First-principles data

- amorphous-phase InGaZnO4, Zn atom (bonded to 4 O; 3.41 Å from the defect) at interstitial H (charge -1; as a hydroxyl; nearest metals Zn at 2.4 Å, Ga at 2.7 Å, In at 2.8 Å, In at 2.9 Å and Zn at 3.3 Å): r2SCAN meta-GGA (remark: not checked against measurements; a learned potential made the glass; metals trap two of the electrons, and in HSE06 such forms are almost never as stable as charge +1; includes a lasting rearrangement of the glass; without the cell's charged background, about 0.2 eV higher per unit of positive charge; with the core hole its sign may differ) Zn 1s binding energy shift in the initial-state approximation, relative to the Zn mean in the pristine film -0.17 eV, initial-state contribution to the Zn 1s binding energy shift, referenced to the same atom with no defect present 0.33 eV